Computed values

compound	symmetry	theory	remark	magnetic moment per atom [Bohr magnetons per atom]
Li17Zr9N17	Cm	r2SCAN meta-GGA	-	0.00
CsBaTi5NbBi4Sb4	No. 42	r2SCAN+rVV10	-	0.00
K2InAlSe4	No. 121	r2SCAN+rVV10	-	0.00
AuInS2	No. 166	r2SCAN meta-GGA	-	0.00
Ca2Al2O5	Pmna	r2SCAN meta-GGA	-	0.00
Sr7Ag7CuCd(AsO4)8	No. 8	r2SCANh	-	0.00
K2Zn13Te14	No. 115	r2SCAN+rVV10	-	0.00
La5RhTe4	P-42m	r2SCAN+rVV10	-	0.00
MgHfTiRu3	No. 156	r2SCAN meta-GGA	-	0.00
FeAl2B2	No. 127	r2SCAN meta-GGA	the magnetic order is undecided	0.00
V2GaC MAX phase	-	r2SCAN meta-GGA	-	0.00
dibarium nitride	No. 160	r2SCAN+rVV10	-	0.00